Calculated properties

BaYZn4 [Immm] (in the unit cell of CaYZn4) was studied in LDA, where its density of states N(E) averaged over approximately EF ± 0.2 eV equals 0.865 states/eV per atom.